compound & symmetry & system & method & remark & result \\
\hline
amorphous In-Ga-O with In:Ga = 3:1 & - & Ga atom (with a share of the trapped electrons; neighbours O at 1.84, 1.90 and 1.99 Å; nearest metal In at 2.82 Å; 1.6 Å from the defect) at an O vacancy holding one H (charge -1; as H on metal; the missing O was bonded to 4 In; nearest metals Ga at 1.6 Å, In at 2.2 Å, In at 2.3 Å, In at 2.6 Å and In at 3.7 Å) & r2SCAN ΔSCF & not checked against measurements; a learned potential made the glass; it may ionize in a larger cell; metals trap two of the electrons, and in HSE06 such forms are almost never as stable as charge +1; without the cell's charged background, about 0.2 eV higher per unit of positive charge & Ga 2p chemical shift in binding energy, referenced to the average of all Ga sites in the defect-free film -0.51 eV \\
amorphous In-Ga-Zn oxide (In:Ga:Zn = 2:3:1) & - & nearest metal to an H on metal at an O vacancy holding one H (charge +1) & LAK ΔSCF on r2SCAN geometries & not checked against measurements; a learned potential made the glass; without the cell's charged background, about 0.2 eV higher per unit of positive charge; some sites include a lasting rearrangement of the glass & average Ga 2p chemical shift at 6 gallium sites from the mean gallium binding energy in the defect-free film 0.10 eV; minimum Ga 2p core-level binding-energy shift over 6 Ga sites (relative to the Ga mean in the defect-free film) -0.23 eV; ΔBE(Ga 2p) relative to the Ga mean in the defect-free film (max of 6 Ga sites) 0.27 eV \\
wurtzite GaN & P63mc & Mo on Ga's site, charge +3, atom: Ga with 4 N at 1.91 to 2.08 Å, 3.3 Å from the defect & r2SCAN ΔSCF & such values missed their lab check, which had only other elements & Ga 2p core-level shift (CLS) referenced to the ideal bulk crystal 1.37 eV; initial-state Ga 2p binding-energy shift with respect to the pristine crystal 1.42 eV; final-state term of the Ga 2p CLS (referenced to the defect-free bulk) -0.05 eV \\
amorphous In-Ga-Zn oxide (In:Ga:Zn = 2:1:2) & - & Ga atom (neighbours O at 1.89, 1.90, 1.92 and 2.10 Å; H at 1.71 Å; nearest metal In at 3.11 Å; 1.71 Å from the defect) at an O vacancy holding one H (charge +1; as H on metal; the missing O was bonded to 3 In and 1 Ga; nearest metals Ga at 1.9 Å, In at 2.2 Å, In at 2.4 Å, In at 2.5 Å and Ga at 3.4 Å) & LAK ΔSCF on r2SCAN geometries & not checked against measurements; a learned potential made the glass; without the cell's charged background, about 0.2 eV higher per unit of positive charge & Ga 2p chemical shift in binding energy, referenced to the average of all Ga sites in the defect-free film 0.39 eV \\
amorphous InGaZnO$_4$ cooled from the melt at 270 K/ps & - & Ga atom (neighbours O at 1.83, 1.86, 1.86 and 1.88 Å; nearest metal Zn at 3.03 Å), defect-free, quenched sample 2 & LAK ΔSCF on r2SCAN geometries & not checked against measurements; a learned potential made the glass & Ga 2p chemical shift in binding energy, referenced to the average of all Ga sites in the defect-free film 0.20 eV \\
amorphous In-Ga-O with In:Ga = 1:1 & - & Ga atom (neighbours O at 1.84, 1.89, 1.95 and 1.97 Å; H at 1.64 Å; nearest metal Ga at 2.94 Å; 1.64 Å from the defect) at interstitial H (charge -1; as H on metal; nearest metals Ga at 1.6 Å, In at 1.8 Å, Ga at 3.3 Å, In at 3.3 Å and In at 3.5 Å) & r2SCAN ΔSCF & not checked against measurements; a learned potential made the glass; usually not the lowest form at this charge; includes a lasting rearrangement of the glass; without the cell's charged background, about 0.2 eV higher per unit of positive charge & Ga 2p chemical shift in binding energy, referenced to the average of all Ga sites in the defect-free film -0.17 eV \\
a-HfO$_2$/a-InGaZnO$_4$ stack & - & Ga atom (bonded to 5 O at 1.84 to 2.11 Å; 6.9 Å into the amorphous InGaZnO4 from the interface) in a stack & HSE06 ΔSCF & atoms' shifts narrowly missed their lab check; one small model of the interface & ΔE$_B$(Ga 2p) referenced to the average line position inside the a-InGaZnO$_4$ layer 0.25 eV \\
amorphous InGaZnO_x (In/Ga/Zn molar ratio 1/3/2) & - & Ga atom (neighbours O at 1.83, 1.85, 1.97 and 2.23 Å; H at 1.56 Å; nearest metal Zn at 3.02 Å; 1.56 Å from the defect) at an O vacancy holding two H (charge 0; as two H on metals; the missing O was bonded to 2 Ga and 1 Zn; nearest metals Ga at 1.9 Å, Ga at 2.0 Å, Zn at 2.2 Å, Ga at 3.1 Å and Ga at 3.2 Å) & r2SCAN ΔSCF & not checked against measurements; a learned potential made the glass & Ga 2p chemical shift in binding energy, referenced to the average of all Ga sites in the defect-free film -0.38 eV \\
amorphous InGaZnO_x (In/Ga/Zn molar ratio 1/2/1) & - & Ga atom (neighbours O at 1.82, 1.86, 1.89, 2.02 and 2.14 Å; nearest metal Zn at 3.01 Å), defect-free, quenched sample 3 & r2SCAN ΔSCF & not checked against measurements; a learned potential made the glass & Ga 2p chemical shift in binding energy, referenced to the average of all Ga sites in the defect-free film 0.34 eV \\
amorphous InGaZnO_x (In/Ga/Zn molar ratio 2/2/1) & - & Ga atom (with a share of the trapped electrons; neighbours O at 1.83, 1.92 and 1.93 Å; nearest metal In at 2.58 Å; 2.47 Å from the defect) at interstitial H (charge -1; as a hydroxyl; nearest metals Zn at 2.4 Å, Ga at 2.5 Å, In at 2.5 Å, In at 3.0 Å and Ga at 3.2 Å) & HSE06 ΔSCF on r2SCAN geometries & not checked against measurements; a learned potential made the glass; it may ionize in a larger cell; metals trap two of the electrons, and in HSE06 such forms are almost never as stable as charge +1; without the cell's charged background, about 0.2 eV higher per unit of positive charge & Ga 2p chemical shift in binding energy, referenced to the average of all Ga sites in the defect-free film -0.73 eV \\
amorphous InGaZnO_x (In/Ga/Zn molar ratio 3/1/2) & - & Ga atom (neighbours O at 1.81, 1.84, 1.86 and 1.87 Å; nearest metal Zn at 3.00 Å; 3.27 Å from the defect) at interstitial H (charge +1; as a hydroxyl; nearest metals In at 2.5 Å, Zn at 2.5 Å, Zn at 2.5 Å, Ga at 2.7 Å and Ga at 3.0 Å) & HSE06 ΔSCF on r2SCAN geometries & not checked against measurements; a learned potential made the glass; without the cell's charged background, about 0.2 eV higher per unit of positive charge & Ga 2p chemical shift in binding energy, referenced to the average of all Ga sites in the defect-free film -0.30 eV \\
GaN capped with Si$_3$N$_4$ on its polar surfaces & - & Ga atom (bonded to 1 H at 1.60 Å and 3 N at 1.95 to 1.96 Å; 2.3 Å from the defect's centre; 0.7 Å into the GaN from the interface at the Ga face (0001) of GaN) at an N vacancy (charge -1; 1.5 Å into the amorphous Si3N4 from the interface at the Ga face (0001) of GaN) in a stack & HSE06 ΔSCF & atoms' shifts narrowly missed their lab check; one small model of the interface; a bond of the stack has broken & Ga 2p XPS chemical shift relative to the average binding energy inside defect-free GaN -0.49 eV \\